[r2SCAN+rVV10] Sr3TeSe2 in P-3m1: electron effective mass = 0.38 mₑ
[DFT (r2SCAN)] Sr2GdTaO6 in C2/m: electron effective mass = 0.73 mₑ
[r2SCAN+rVV10] ordered K0.5Na0.5HgBr3 in R-3: electron effective mass = 0.55 mₑ
[r2SCAN+U] CoRuF5 in C2/c: electron effective mass = 31.00 mₑ
[DFT (r2SCAN)] PrAlO3 in Pm-3m: electron effective mass = 0.42 mₑ
[r2SCAN+U] K2MoF5 in C2/c: electron effective mass = 1.00 mₑ
[DFT (r2SCAN)] KHgScF6 in P-31c: electron effective mass = 0.97 mₑ
[r2SCAN+rVV10] K2GeSe2S in P-1: electron effective mass = 1.40 mₑ